Simulation summary

When a neutral H interstitial in CaSb2O4 in C2/m (28-atom cell, from the pure elements) is calculated with r2SCAN+D3(BJ) (remark: doubtful), the ΔEf is 1.3 eV.
We ran HSE on the point defect Sn_Ge^{0} (site 6 of 6) in SnGe3 in R3m (32-atom cell, Ge-rich) (remark: doubtful: it includes the strain energy of another functional's geometry) and found that its ΔEf is 0.2 eV.
When a neutral Hf vacancy in HfZrTiPd2Ni2As4 in Pm (44-atom cell, from the pure elements) is calculated with GGA-PBEsol, the ΔEf is 3.3 eV.
When a neutral H vacancy (10-fold site) in NaCaLuH6 in P-6 (27-atom cell, from the pure elements) is calculated with MACE-MPA-0 (machine-learned potential), the ΔEf is 1.2 eV.
We ran HSE on the point defect V_Se^{0} (site 2 of 7) in Mo3WSSe7 in P3m1 (36-atom cell, from the pure elements) (remark: doubtful: it includes the strain energy of another functional's geometry) and found that its ΔEf is 3.1 eV.
We ran r2SCAN+rVV10 on the point defect Sb_Ni^{0} in AuNi3Sb8 in R-3 (48-atom cell, from the pure elements) and found that its ΔEf is 1.8 eV.
We ran PET-OMat-S+D3(BJ) (machine-learned potential) on a neutral Zr vacancy (site 3 of 3) in HfZr3S4Se4 in P1 (24-atom cell, from the pure elements) and found that its ΔEf is 6.6 eV.
We ran MACE-MPA-0 (machine-learned potential) on a neutral Ir vacancy in BaIr2 in P4332 (24-atom cell, Ir-rich) and found that its ΔEf is 1.3 eV.
When the point defect V_Se^{0} (site 3 of 3) in Pb3Se2Te in P2/m (24-atom cell, from the pure elements) is calculated with GGA-PBEsol, the ΔEf is 2.1 eV.
When the point defect Vac_Se^{0} (next to 2 Mo and 1 V) in VMo2WSe8 in Pmm2 (24-atom cell, from the pure elements) is calculated with MACE-MPA-0 (machine-learned potential) (remark: doubtful: it includes the strain energy of another functional's geometry), the ΔEf is 2.2 eV.
We ran MACE-MPA-0 (machine-learned potential) on the point defect P_i^{0} in PdRb2P2 in Cmcm (30-atom cell, from the pure elements) and found that its ΔEf is 0.2 eV.
When the point defect V_Si^{0} (site 2 of 4) in Y3CaSi8 in P-4m2 (48-atom cell, from the pure elements) is calculated with r²SCAN, the ΔEf is -0.1 eV.